First-principles data

Compound; System; Method; Remark; Result
hydroxylated α-Al2O3 (0001) facet with bridge-bonded OH at a surface concentration of 15.3/nm²; "Co atom (in a molecule with no bond to the surface; bonded to 5 C and Co; one of 2 alike) of intact adsorbed dicobalt hexacarbonyl tert-butylacetylene, adsorbed at a surface density of 0.73 × 10¹⁴ per cm²"; PBEsol ΔSCF on r2SCAN+rVV10 geometries; "not checked against measurements; less sure for a transition metal in a compound"; core-level Co 2p3/2 binding-energy shift (relative to Co bonded to 5 C and Co in gaseous CCTBA) -0.94 eV
Ru(0001) (clean surface); Co atom (bonded to 3 C and N, and to 2 Ru of the surface) of intact adsorbed Co(CO)3(NO), adsorbed at a surface density of 0.99 × 10¹⁴ per cm²; RPBE ΔSCF on r2SCAN+rVV10 geometries; "not checked against measurements; partly dissociated, with a bond stretched by over 18%; less sure for a transition metal in a compound"; Co 2p3/2 CLS after adding the surface's pre-adsorption work function (ref. Co bonded to N and 3 C in Co(CO)3(NO) gas) -3.50 eV
bare Cu(111); "Co atom (in C6H5CoO; bonded to 6 C, and to 3 Cu of the surface) of the adsorbed product of the step CoCp(CO)2 → Co(C5H5)(CO)* + CO*, coverage 1.14 per nm²"; PBEsol ΔSCF on r2SCAN+rVV10 geometries; "not checked against measurements; not fully relaxed in its magnetic state; the product may have lower forms; less sure for a transition metal in a compound"; core-level Co 2p3/2 binding-energy shift (relative to Co bonded to 7 C in gaseous CoCp(CO)2, after adding the adsorbate-free surface's work function) -2.91 eV
Co(0001) (clean surface); "surface Co atom (bonded to 9 Co, and to C and 2 Co of the adsorbate; 0.1 Å above the adsorbate-free surface's top heavy atom) beside the adsorbed product of the step CCTBA → CO* + C11H10Co2O5* (CCTBA dissociates at its Co-C bond), adsorbed at a surface density of 1.19 × 10¹⁴ per cm²"; RPBE ΔSCF on r2SCAN+rVV10 geometries; "its lab check passed, but had no case like this; the product may have lower forms; about the mean of a spin-split line"; E_B(Co 2p3/2) − E_B(substrate Co 2p3/2) -0.07 eV
bare β-Si3N4(0001); Co atom (bonded to 4 C and Co, and to N and Si of the surface) of intact adsorbed dicobalt hexacarbonyl tert-butylacetylene, coverage 0.67 per nm²; r2SCAN ΔSCF on r2SCAN+rVV10 geometries; "not checked against measurements; the surface is metastable, as it has a lower form; partly dissociated, with a bond stretched by over 18%; at best metastable, as a reacted form is lower; a bond of the surface opens; less sure for a transition metal in a compound"; "core-level Co 2p3/2 binding-energy shift (relative to Co bonded to 5 C and Co in gaseous CCTBA) -1.44 eV; initial-state part of the Co 2p3/2 shift (relative to Co bonded to 5 C and Co in gaseous CCTBA) -0.28 eV; final-state (screening) part of the Co 2p3/2 shift (relative to Co bonded to 5 C and Co in gaseous CCTBA) -1.16 eV"
hydroxyl-covered monoclinic HfO2(-111) with OH densities of 2.3 nm⁻² (terminal) and 2.3 nm⁻² (bridging); Co atom (bonded to N and 3 C) of intact adsorbed Co(CO)3(NO), adsorbed at a surface density of 0.76 × 10¹⁴ per cm²; HSE06 ΔSCF on r2SCAN+rVV10 geometries; "not checked against measurements; a bond of the surface opens; less sure for a transition metal in a compound"; Co 2p3/2 core-level binding energy shift ΔE_B referenced to Co coordinated by N and 3 C in the free Co(CO)3(NO) molecule -1.49 eV
uncovered (111) face of CoSi2 with a terminal silicon–cobalt–silicon trilayer; Co atom (bonded to 4 C and Co) of intact adsorbed Co2(CO)8, adsorbed at a surface density of 0.91 × 10¹⁴ per cm²; RPBE ΔSCF on r2SCAN+rVV10 geometries; "not checked against measurements; at best metastable, as a reacted form is lower; a charge-transfer final state, so the main line may lie higher; less sure for a transition metal in a compound"; work-function-corrected Co 2p3/2 BE shift (adsorbate-free surface Φ added) relative to Co bonded to 5 C and Co in gas-phase Co2(CO)8 -1.67 eV